We ran GGA-PBEsol on Ni<sub>4</sub>ZnGaN<sub>2</sub> (No. 187) and found that its C<sub>33</sub> is 269.0 GPa, its C<sub>44</sub> is 79.23 GPa, its Poisson's ratio (Voigt–Reuss–Hill average) is 0.341, its polycrystalline longitudinal sound velocity is 5.620 km/s, its transverse elastic wave velocity in the polycrystal is 2.763 km/s and its Debye characteristic temperature from elastic data is 423.8 K. When TiPd5Si (P4/mmm) is calculated with HSE, the C<sub>33</sub> is 289.9 GPa, the C<sub>44</sub> is 76.09 GPa, the Poisson's ratio (Voigt–Reuss–Hill average) is 0.328, the polycrystalline longitudinal sound velocity is 5.462 km/s, the transverse elastic wave velocity in the polycrystal is 2.765 km/s and the Debye characteristic temperature from elastic data is 375.6 K. When Pt<sub>5</sub>Al (No. 123) is calculated with GGA-PBEsol, the C<sub>33</sub> is 331.1 GPa, the C<sub>44</sub> is 83.21 GPa, the Poisson's ratio (Voigt–Reuss–Hill average) is 0.374, the polycrystalline longitudinal sound velocity is 4.330 km/s, the transverse elastic wave velocity in the polycrystal is 1.944 km/s and the Debye characteristic temperature from elastic data is 266.4 K. We ran r²SCAN on Sc<sub>4</sub>Ag<sub>2</sub>ZnAl (No. 166) and found that its C<sub>33</sub> is 168.8 GPa, its C<sub>44</sub> is 31.99 GPa, its Poisson's ratio (Voigt–Reuss–Hill average) is 0.315, its polycrystalline longitudinal sound velocity is 5.075 km/s, its transverse elastic wave velocity in the polycrystal is 2.639 km/s and its Debye characteristic temperature from elastic data is 326.1 K. When Ru4AgGa5 (P4/mmm) is calculated with GGA-PBEsol, the C<sub>33</sub> is 221.7 GPa, the C<sub>44</sub> is 67.19 GPa, the Poisson's ratio (Voigt–Reuss–Hill average) is 0.346, the polycrystalline longitudinal sound velocity is 5.124 km/s, the transverse elastic wave velocity in the polycrystal is 2.484 km/s and the Debye characteristic temperature from elastic data is 345.7 K. We ran r²SCAN on NbIrCo (No. 194) and found that its C<sub>33</sub> is 518.8 GPa, its C<sub>44</sub> is 108.6 GPa, its Poisson's ratio (Voigt–Reuss–Hill average) is 0.306, its polycrystalline longitudinal sound velocity is 5.735 km/s, its transverse elastic wave velocity in the polycrystal is 3.035 km/s and its Debye characteristic temperature from elastic data is 420.9 K. We ran GAM on HgRuBa2N (#123) and found that its C<sub>33</sub> is 196.6 GPa, its C<sub>44</sub> is 21.21 GPa, its Poisson's ratio (Voigt–Reuss–Hill average) is 0.275, its polycrystalline longitudinal sound velocity is 3.355 km/s, its transverse elastic wave velocity in the polycrystal is 1.868 km/s and its Debye characteristic temperature from elastic data is 204.3 K. When Ti<sub>4</sub>CdSiC<sub>2</sub> (No. 187) is calculated with HSE, the C<sub>33</sub> is 285.9 GPa, the C<sub>44</sub> is 86.71 GPa, the Poisson's ratio (Voigt–Reuss–Hill average) is 0.213, the polycrystalline longitudinal sound velocity is 7.362 km/s, the transverse elastic wave velocity in the polycrystal is 4.447 km/s and the Debye characteristic temperature from elastic data is 611.1 K.